Computed values

t-HfO2 (101) slab in vacuum (P42/nmc, 8 cation layers), orientation given for a 3.6 × 3.6 × 5.2 Å bulk cell, top and bottom each with 4 × (O exchanged for 2 F) per 45 Å² / LDA on r2SCAN+rVV10 geometries (remark: not checked against measurements; it may have no barrier to the lower form; only metastable) / absolute vacuum-level difference between the two surfaces: 0.04 eV
free-standing ZrO2 slab (parent phase: polar orthorhombic Pca21, orientation: (010), cation layers: 6), polar along c, each face carrying 2 HF per 27 Å² surface cell / PBEsol on r2SCAN+rVV10 geometries (remark: not checked against measurements; sensitive to the arrangement of H) / absolute vacuum-level difference between the two surfaces: 0.00 eV
C2/m β-Ga2O3 as a free-standing (010) film of 10 cation layers, Miller indices referred to a 12.2 × 3.0 × 5.8 Å cell, 2 H2O adsorbed per 69 Å² surface cell on each side / PBEsol on r2SCAN+rVV10 geometries (remark: not checked against measurements; sensitive to the arrangement of H) / absolute vacuum-level difference between the two surfaces: 1.19 eV
a free-standing (011) film of 8 cation layers cut from antipolar orthorhombic (Pbca) Hf0.5Zr0.5O2, indexed on a 10.0 × 5.2 × 5.1 Å cell, Hf and Zr in alternate planes, with 3 H2O taken up on each face per 73 Å² cell / PBEsol on r2SCAN+rVV10 geometries (remark: not checked against measurements; sensitive to the arrangement of H) / absolute vacuum-level difference between the two surfaces: 0.10 eV